Computed values

compound  symmetry  case  functional  remark  energy measured from that of the P3̄m1 ordering with an unlike-pair fraction of 25% [meV/atom]
CaO₂Sr  P3̄m1, #164  P-3m1 order with 12% unlike pairs  rigid-ion Morse (force field)  -  -0.056
AuGa₂PdZr₂  P3m1, #156  P3m1 order with 50% unlike pairs  PET-OMAD-S (machine-learned potential)  doubtful: the cell's symmetry or starting geometry may have kept it from a lower structure  8.874